Simulation summary

Q: What does hybrid DFT (HSE06) give for O vacancy with added N near the amorphous SiO2/amorphous InGaZnO4 interface (model 2) (1.2 Å deep in a-InGaZnO4, measured from interface 1) (remark: one site in one model; shallow levels aren't counted; the defect moves or rebonds away from this site; includes a wider rearrangement of the stack; a more oxidized form may be more stable; its depth differs with its charge)?
A: The stable charge with the Fermi level at the VBM of amorphous InGaZnO4 is 5 e.

Q: What does TASK give for an O vacancy with 2 N in place of 2 O beside it near the interface of amorphous Al2O3 on amorphous InGaZnO4 (0.4 Å into the amorphous Al2O3 from interface 2) (remark: one site in one model; shallow levels aren't counted; involves a charge at which two N have bonded as N2 or its anion; the defect moves or rebonds away from this site; includes a wider rearrangement of the stack)?
A: The stable charge with the Fermi level at the VBM of amorphous InGaZnO4 is 6 e.